DFT results

LDA on r²SCAN+rVV10 geometries predicts that a free-standing (001) film of 12 cation layers cut from polar orthorhombic (Pca21) ZrO2 (polar axis c, 1×2 cell, with 1 × (O²⁻ added on the positive face and O²⁻ taken off on the negative face) per 53 Å² cell) (remark: not checked against measurements) has a difference in vacuum energy level, positively poled face minus negatively poled face of -0.22 eV. r²SCAN+rVV10 predicts that a free-standing (111) film of 5 cation layers cut from polar orthorhombic (Pca21) Hf0.5Zr0.5O2 (polar axis c, Hf and Zr in alternate planes, with 4 × (O replaced by NH) on each face per 45 Å² cell) (remark: not checked against measurements; sensitive to the arrangement of H) has a difference in vacuum energy level, positively poled face minus negatively poled face of -1.32 eV and an IE shift vs. bare film (from bulk E$_{v}$, avg. of both faces) of -1.86 eV.